Computed values

We ran DFT (r2SCAN) on VCsOBrCl3 (space group P1) (-1% (100) biaxial strain) (remark: doubtful) and found that its static k value is 6.
We ran DFT (PBEsol) on 27R-silicon carbide (+2% axial strain along [0001] at fixed cross-section) and found that its static k value is 11. As measured, unstrained SiC (4H, P63mc) has a static permittivity of 10.3.
When PbSnScLiO6 (space group R3) is calculated with DFT (r2SCAN), the static k value is 16.
When SnMg2GeN4 (space group Pmn2_1) (-1.5% axial strain along [100] at fixed cross-section) is calculated with DFT (PBEsol), the static k value is 10.
We ran DFT (PBEsol) on SiGe2S6 (space group Fdd2) and found that its static k value is 7.
When Cd2SiS4 (space group I-42m) is calculated with DFT (PBEsol), the static k value is 9.
We ran DFT (PBEsol) on Be2PN3 (space group Cmc2_1) (at a pressure of 2.5 GPa) and found that its static k value is 9.
We ran DFT (PBEsol) on yttrium tantalate (YTaO4) (space group I4_1/amd) and found that its static k value is 12.
We ran DFT (r2SCAN) on V2MgS6 (space group C2/m) (-1.5% (001) biaxial strain) (remark: doubtful) and found that its static k value is 17.
When CuNa2AsS4 (space group I-42m) is calculated with DFT (PBEsol) (remark: doubtful), the static k value is 10.
We ran DFT (PBEsol) on scandium niobate (ScNbO4) (space group C2/m) and found that its static k value is 22.
We ran DFT (r2SCAN) on copper zinc silicon sulfide (Cu2ZnSiS4) (space group Pc) (+1.5% (001) biaxial strain) and found that its static k value is 9.
We ran DFT (PBEsol) on PtTiBa2O6 (space group Fm-3m) (remark: doubtful) and found that its static k value is 36.
When Sr2AsBr (space group C2/m) is calculated with DFT (r2SCAN), the static k value is 12.
When Na2FrAsO4 (space group I-42m) is calculated with r2SCAN+D3(BJ), the static k value is 7.
When K2LiScI2Br4 (space group I4/m) (+1.5% biaxial strain in the (110) plane, other dimensions held) is calculated with DFT (PBEsol), the static k value is 14.
We ran DFT (PBEsol) on Ba2BN2H (space group R-3m) and found that its static k value is 13.
We ran r2SCAN+D3(BJ)-ATM on Sn2OFBr (space group Cmme) (+1.8% [010]/[001] shear strain) and found that its static k value is 48.
We ran DFT (r2SCAN) on H2CdO2 (space group Cm) (+1% (001) biaxial strain) and found that its static k value is 7.
When AlGa3P2Sb2 (space group C2) (-2% biaxial strain in the (100) plane) is calculated with DFT (PBEsol) (remark: doubtful), the static k value is 15.
When AlGaMgSeS2Te (space group P1) (-1.6% (001) biaxial strain) is calculated with DFT (r2SCAN), the static k value is 8.
We ran DFT (PBEsol) on Mg2BeHgZn2Te6 (space group C2) (+2.25% shear strain between [100] and [010]) (remark: doubtful) and found that its static k value is 11.
We ran DFT (r2SCAN) on K3Zn2F7 (space group I4/mmm) and found that its static k value is 7.
When ScIn2Cu3O6 (space group C2/m) is calculated with DFT (PBEsol) (remark: doubtful), the static k value is 11.
We ran r2SCAN+D3(BJ) on ordered In0.2Al0.8Sb (space group I-4m2) and found that its static k value is 12.
When GaZnNO (space group Pca2_1) is calculated with DFT (r2SCAN), the static k value is 10.
When Al2MgGeO6 (space group R3) (using the MgAl2SnO6 cell parameters) is calculated with DFT (PBEsol), the static k value is 13.
We ran DFT (r2SCAN) on Al2GaScO6 (space group R3m) and found that its static k value is 16.
When alpha-quartz germanium dioxide is calculated with SG4, the static k value is 6. Experimentally, GeO2 (phase not stated) has a static permittivity of 7.44 (in the basal plane, 298 K, infrared).
We ran DFT (PBEsol) on InAuTi (space group F-43m) (remark: doubtful) and found that its static k value is 31.
We ran DFT (PBEsol) on TiZrHfBa3O9 (space group P3m1) (remark: doubtful: two programs disagree under PBEsol) and found that its static k value is 81.
When ThOHBr (space group R-3m) is calculated with r2SCAN+D4, the static k value is 11.